solution-phase reaction H2O2 + Ge(SiH3)2(OSiH3)2 → H2O + Ge(SiH3)(OSiH3)3 (solvent: water), undissociated solutes at 1 mol L⁻¹ in pure water, no explicit solvent molecules
functional: ωB97M-V/C-PCM//B3LYP-D4
remark: checked against only a few measurements
ΔG at 25 °C: -457.9 kJ mol⁻¹

the aqueous reaction CH3C(O)OOH + SiF2(SiH3)2 → CH3COOH + SiF2(SiH3)(OSiH3), undissociated molecules at 1 mol/L in pure water, no explicit solvent
functional: DLPNO-CCSD(T)/CBS//B3LYP-D4 plus ωB97M-V/SMD solvation
remark: checked against only a few measurements
ΔG at 25 °C: -561.4 kJ mol⁻¹

aqueous reaction H3PO4 + H9N3O2Si3 (SMILES O[Si]1(O)N[SiH2]N[SiH2]N1) → Si(OH)2(OP(O)(OH)2)(NHSiH2NHSiH2NH2), undissociated solutes at 1 mol L⁻¹ in pure water, no explicit solvent molecules
functional: ωB97M-V/C-PCM//B3LYP-D4
remark: checked against only a few measurements
ΔG at 25 °C: -54.7 kJ mol⁻¹

solution-phase reaction Si(CH3)(OSiH3)3 + NH2OH → CH4 + Si(ONH2)(OSiH3)3 (solvent: water), undissociated solutes at 1 mol L⁻¹ in pure water, no explicit solvent molecules
functional: ωB97M-V/C-PCM//B3LYP-D4
remark: checked against only a few measurements
ΔG at 25 °C: -87.9 kJ mol⁻¹

the aqueous reaction CH3C(O)OOH + SiHF(SiH3)2 → CH3COOH + SiF(OH)(SiH3)2, undissociated molecules at 1 mol/L in pure water, no explicit solvent
functional: LC-ωPBE-D3(BJ)/SMD//B3LYP-D4
remark: checked against only a few measurements
ΔG at 25 °C: -437.2 kJ mol⁻¹

the aqueous reaction NH2OH + GeH2(GeH3)2 → GeH2(GeH3)(ONH2) + GeH4, undissociated molecules at 1 mol/L in pure water, no explicit solvent
functional: ωB97M-V/C-PCM//B3LYP-D4
remark: checked against only a few measurements
ΔG at 25 °C: 16.4 kJ mol⁻¹

the aqueous reaction H3PO4 + Sn(OH)3(OIn(OH)2(H2O)) → Sn(OH)3(OP(O)(OH)2) + In(OH)3(H2O), undissociated molecules at 1 mol/L in pure water, no explicit solvent
functional: DLPNO-CCSD(T)/CBS//B3LYP-D4 plus ωB97M-V/SMD solvation
remark: checked against only a few measurements
ΔG at 25 °C: -2.0 kJ mol⁻¹

the aqueous reaction H2O + GeH2(OH)(SnH3) → GeH2(OH)2 + SnH4, undissociated molecules at 1 mol/L in pure water, no explicit solvent
functional: ωB97M-V/SMD//B3LYP-D4
remark: checked against only a few measurements
ΔG at 25 °C: -8.8 kJ mol⁻¹
ΔE_rxn (electronic): 8.8 kJ mol⁻¹